{"compound": "gaseous SiMe2(nPr)", "system": "name: dimethyl(propyl)silicon", "method": "ωB97X-D3(BJ)", "Hirshfeld atomic charge of Si [e]": 0.26, "Hirshfeld charge on each CH3 ligand [e]": -0.09, "Hirshfeld charge on the propyl ligand [e]": -0.08, "unpaired spin population on silicon from Hirshfeld analysis": 0.73, "Hirshfeld spin density on each methyl ligand": 0.08, "Hirshfeld spin population on the propyl ligand": 0.10}
{"compound": "bare Mo(110) versus amorphous Si3N4 with 4.3 NH2 and 4.3 NH per nm²", "system": "initial uptake of bis(tert-butylimido)bis(dimethylamido)molybdenum with no inhibitor, under 10 Pa of precursor", "method": "transition-state theory on rev-vdW-DF2//r2SCAN+rVV10 (no better than guessing on published processes)", "remark": "this method missed its lab check on sticking probabilities; first steps on ideal surfaces, not a film's selectivity; one patch of a glass that a learned potential made; the slab has a lower form; this approach missed its lab check on selectivity; uptake on Mo(110) may be too high", "log10 of the Mo(110)/Si3N4 uptake rate ratio at 150 °C": 6.9, "log10 of the Mo(110)/Si3N4 uptake rate ratio at 250 °C": 7.3, "log10 of the Mo(110)/Si3N4 uptake rate ratio at 350 °C": 7.6}
{"compound": "α-cristobalite SiO2(101) slab terminated by 4.9 single Si–OH groups per nm² of surface", "system": "etch step (*O)3SiF + H2S(g) → (*O)2SiF(SH) + *OH (H2S breaking the Si-O back bond), 1.63 nm² surface cell", "method": "r2SCAN+rVV10", "remark": "charges from the smooth valence density", "sum of the Bader charges of the atoms from the gas phase at the TS [e]": 0.01, "total Bader charge of the gas-derived atoms in the adsorbed product state [e]": 0.02}
{"compound": "reaction CO* → C* + O* on Al-terminated γ-TiAl(110)", "method": "rev-vdW-DF2", "remark": "not checked against measurements", "ΔE_rxn (species adsorbed separately) [eV]": -1.97}
{"compound": "α-PbO2-type TiO2 with 2 Er for Ti and 1 O vacancy in 16 formula units", "system": "lowest arrangement found, stress-free, space group P1", "method": "r2SCAN+rVV10", "remark": "not checked against measurements; the α-PbO2-type cell is partly reconstructed; the α-PbO2-type cell's phonons weren't tested", "average Ti bond length [Å]": 1.928, "effective coordination number of Ti": 5.3, "average Er bond length [Å]": 2.248, "effective coordination number of Er": 6.3}
{"compound": "hydroxylated α-Al2O3(0001) slab carrying 15.3 bridging OH groups per square nanometer of surface", "system": "Al atom (in C4H10AlO; bonded to O and C, and to 2 O of the surface) of the adsorbed product of the step O-H* + AlMe2(OiPr) → O-AlMe(OiPr)* + CH4, coverage = 0.73/nm2", "method": "r2SCAN ΔSCF on r2SCAN+rVV10 geometries", "remark": "its lab check passed, but had no case like this; its calibration, in a metal, may not carry over; the product may have lower forms", "Al 2p3/2 core-electron binding energy (CEBE) from the adsorbate-free substrate's vacuum level on a scale anchored to one measured line [eV]": 77.41}
{"compound": "monoclinic HfO2(001) after amination, with bridge-bonded NH2 at 3.8 nm⁻² and bridge-bonded OH at 3.8 nm⁻²", "system": "O atom (in C5H7O2; bonded to C, and to 2 Hf of the surface) of reacted acetylacetone (enol) (split into C5H7O2 (on Hf) and H (on N)), coverage = 0.95/nm2", "method": "PBEsol ΔSCF on r2SCAN+rVV10 geometries", "remark": "not checked against measurements; the surface is metastable, as it has a lower form; other products may be lower", "O 1s core-electron binding energy (CEBE) shift referenced to O attached to C in an isolated Hacac molecule [eV]": -0.68}
{"compound": "CF3CHFCHF2(g) dissociating to CF3CHF(g) and CHF2(g)", "system": "parent molecule: 1,1,1,2,3,3-hexafluoropropane", "method": "PBE0-D3(BJ)//ωB97X-D3(BJ)", "remark": "not checked against measurements", "bond dissociation energy (BDE) at 0 K [eV]": 3.68}
{"compound": "two-atom system of uncharged He and Hf in free space", "system": "lowest-lying electronic state obtained", "method": "scalar-relativistic r2SCAN", "gap from the lowest to the next electron configuration found with the atoms 0.4 Å apart [eV]": 0.35, "gap from the lowest to the next electron configuration found with the atoms 0.45 Å apart [eV]": 0.09, "gap from the lowest to the next electron configuration found with the atoms 0.5 Å apart [eV]": 0.49, "gap from the lowest to the next electron configuration found with the atoms 1 Å apart [eV]": 0.93, "gap from the lowest to the next electron configuration found with the atoms 1.1 Å apart [eV]": 0.82, "gap from the lowest to the next electron configuration found with the atoms 1.2 Å apart [eV]": 0.72}
{"compound": "single Re atom on free-standing monolayer 1H-WSe2 with a single W vacancy", "method": "HSE06+rVV10 on r2SCAN+rVV10 geometries", "remark": "the same calculation in r2SCAN+rVV10 missed its lab check", "ΔE_min (ref. adatom on pristine sheet) [eV]": -11.81}
{"compound": "H–Si(111) (one Si–H bond per surface Si)", "system": "band of the skeletal bend at N bonded to two C and Hf (mixed with the skeletal bend at Hf bonded to three N and Si; 3 modes per cell) at the reacting site after the step Si-H* + Hf(NEtMe)4 → Si-Hf(NEtMe)3* + HNEtMe, cell area 1.2 nm²", "method": "PBEsol", "remark": "not checked against measurements; the product may have lower forms", "infrared band strength per cell for out-of-plane polarisation [km/mol]": 8.0}
{"compound": "Ca-Ge co-doped wurtzite GaN with 8.33% Ca and 8.33% Ge on the cation sites", "system": "no applied stress, one SQS realization with cell contents Ga40Ca4Ge4N48", "method": "r2SCAN", "remark": "not checked against measurements", "squared thickness-mode coupling factor k_t² [%]": 1.7}
{"compound": "bare 4H-SiC(11-20)", "system": "etch step CH3F(g) → CH3 (on 1 Si) + F (on 1 Si) (CH3F breaking its C-F bond), 1.07 nm² cell", "method": "HSE06-D3(BJ)//r2SCAN+rVV10", "remark": "not checked against measurements; its electronic state is in doubt", "ΔE from the separated reactants to the product [eV]": -3.05}
{"compound": "the reaction MoCp2* → Mo(cyclo[CCHCHCHCH])(Cp)* + H* on Mo(321)", "method": "optB88-vdW//rev-vdW-DF2", "remark": "this method puts whole depositions too far uphill", "ΔE_rxn (species adsorbed separately) [eV]": -0.73}
{"compound": "Au", "space_group": "Fm-3m", "system": "in tension along [100], other stresses relaxed", "method": "r2SCAN", "remark": "past the first instability in r2SCAN", "ε_trans (⊥ load, ⊥ [010]) at ε_axial = +10% [%]": -3.8, "ε_trans (⊥ load, ⊥ [010]) at ε_axial = +12.5% [%]": -4.4, "ε_trans (⊥ load, ⊥ [010]) at ε_axial = +15% [%]": -5.0, "ε_trans (⊥ load, ⊥ [010]) at ε_axial = +17.5% [%]": -5.5, "ε_trans (⊥ load, ⊥ [010]) at ε_axial = +20% [%]": -5.9, "ε_trans (⊥ load, ⊥ [010]) at ε_axial = +22.5% [%]": -6.3}
{"compound": "gas-phase ligand exchange between MoOCl4 and SiH(CH3)3 to form MoH(O)Cl3 and SiCl(CH3)3", "method": "PBE0-D3(BJ)//ωB97X-D3(BJ)", "remark": "not checked against measurements", "enthalpy of reaction at 298 K [kJ mol⁻¹]": -61.5}
{"compound": "gaseous InI⁻", "system": "doublet, anion of: indium monoiodide", "method": "ωB97X-D3(BJ)", "Hirshfeld atomic charge of In [e]": -0.46, "Hirshfeld atomic charge of I [e]": -0.54, "unpaired spin population on indium from Hirshfeld analysis": 0.93, "unpaired spin population on iodine from Hirshfeld analysis": 0.07}
{"compound": "interstitial Ge atom in amorphous hydrogenated silicon nitride, a-SiN:H, containing 20 at.% H", "system": "averaged over the lowest-energy site in each cell", "method": "PBEsol on r2SCAN geometries", "remark": "not checked against measurements; the glass is a bond-switching model; the guest binds to a flaw of the glass in some cells", "charge-state transition level (2+/0) referenced to the VBM [eV]": 1.10}
{"compound": "monoclinic (P21/c) ZrO2 with Sc on 6.25% of the cation sites and V on 6.25% of the cation sites", "system": "stress-free, one quasi-random Zr28Sc2V2O64 cell", "method": "r2SCAN", "remark": "not checked against measurements", "computed band gap E_g (counting any defect levels) [eV]": 2.25}
{"compound": "electron-impact ion-pair formation from gas-phase SnF2(OH)2 giving SnF(OH)2⁺ and F⁻", "method": "ωB97M-V//ωB97X-D3(BJ)", "remark": "not checked against measurements", "thermodynamic threshold (T = 0 K) [eV]": 10.06}
{"compound": "two-atom system of uncharged Sc and Y in free space", "system": "lowest electronic state found, relative to the separated-atom limit", "method": "scalar-relativistic ωB97M-V", "remark": "not checked against measurements", "interatomic potential energy U(r) at r = 0.25 Å [eV]": 8718.3, "interatomic potential energy U(r) at r = 0.3 Å [eV]": 5747.4, "interatomic potential energy U(r) at r = 0.35 Å [eV]": 3994.1, "interatomic potential energy U(r) at r = 0.4 Å [eV]": 2747.6, "interatomic potential energy U(r) at r = 0.45 Å [eV]": 1952.1, "interatomic potential energy U(r) at r = 0.5 Å [eV]": 1434.9}
{"compound": "pristine W(110) surface", "system": "reaction Br* + H* → HBr (ligand's removal by adsorbed hydrogen; following HBr → Br* + H*), 1.13 nm² surface cell", "method": "r2SCAN+rVV10", "difference in zero-point energy between the separated products and the reactant state (products minus reactant) [eV]": -0.04}
{"compound": "gas-phase reaction Mo(NMe2)6 + H2O → Mo(NMe2)5(OH) + HNMe2", "method": "r2SCAN-D4//PBE0-D3(BJ)", "remark": "not checked against measurements", "reaction enthalpy at 298 K [kJ mol⁻¹]": -21.3}
{"compound": "AlHCl adsorbed on Co(0001)", "method": "rev-vdW-DF2", "closest Al(ads)–Co(surf) contact [Å]": 2.44, "closest Cl(ads)–Co(surf) contact [Å]": 2.41, "d(Al–Cl) in the adsorbate [Å]": 2.31, "d(Al–H) in the adsorbate [Å]": 1.59}